DFT results

With HSE06-D3(BJ)//r2SCAN+rVV10, we obtain for the reaction [C4H7O2]* + Ru(tmm)(CO)3 → [C4H7O2]Ru(tmm)(CO)2* + CO (Ru(tmm)(CO)3 = tricarbonyl(trimethylenemethane)ruthenium) at a full inhibitor layer of butanoic acid (bound by nPrCOOH + NH2* → C4H7O2* + NH3; 4.3 per nm²), less one molecule per cell, on non-crystalline Si3N4 with 4.3 surface NH2 and 4.3 surface NH per square nanometer (surface cell area 1.16 nm²) (remark: not checked against measurements; its edge-sharing tetrahedra may be unusually reactive; one patch of a glass that a learned potential made; the slab has a lower form) a ΔE, separated reactants → adsorbed products of 1.34 eV and a ΔE, separated reactants → separated products of 1.34 eV.